- MgCd2STe2 in I-4m2: DFT-PBEsol electron effective mass 0.12 m_e
- LuSbO4 in P2/c, on the lattice of LuBiO4: DFT-PBEsol mean distance to the nearest neighbour 2.006 Å, mean distance from the Sb site to its 4 nearest neighbours 1.949 Å
- Ba2BiSbO2Te3 in Cm: DFT-PBEsol bulk modulus 35 GPa
- AgCuCdSnSeS3 in P1, -3% biaxial strain in the (010) plane: DFT-r2SCAN lattice constant a 5.470 Å, lattice constant b 5.849 Å, lattice constant c 6.898 Å, density 5.209 g/cm³, mean distance to the nearest neighbour 2.387 Å, shortest distance from Sn to its first shell of neighbours 2.430 Å